DFT results

pyrite-type nickel diarsenide
functional: GGA-PBE
average DOS within approximately ±0.4 eV of the Fermi level: 0.301 states/eV per atom

Nb3CN2 (P-6m2), neutral N vacancy, 24-atom cell
functional: GGA-PBE
average DOS within approximately ±0.4 eV of the Fermi level: 0.370 states/eV per atom

intermetallic Ti₂FeCo (#123)
functional: GGA-PBEsol
average DOS within approximately ±0.4 eV of the Fermi level: 0.779 states/eV per atom
electron spin polarization in an energy window around EF: 24.14 %
maximum spin magnetic moment on a single atom: 0.650 Bohr magnetons
ΔE_mix vs. Pm3̄m TiFe and Pm3̄m TiCo: 4.203 meV/atom

ThGa2 (P6/mmm)
functional: r²SCAN+SOC
remark: doubtful
average DOS within approximately ±0.4 eV of the Fermi level: 0.252 states/eV per atom

Ni2TlS2 (I4/mmm)
functional: GGA-PBEsol
average DOS within approximately ±0.4 eV of the Fermi level: 0.919 states/eV per atom

Al2 Ga4 N5 P1 (#156), O replacing N (site 5 of 5), x_O = 20%
functional: LAK
average DOS within approximately ±0.4 eV of the Fermi level: 0.133 states/eV per atom

S2 Se2 Ta1 W1 (#156), As replacing Se (next to 3 W), 1-in-8 replacement
functional: PBE+D3(BJ)
remark: doubtful
average DOS within approximately ±0.4 eV of the Fermi level: 0.492 states/eV per atom

WNbS2Se2 (P-6m2), As substituting for Se, 12.5% As
functional: DFT-LDA
average DOS within approximately ±0.4 eV of the Fermi level: 0.429 states/eV per atom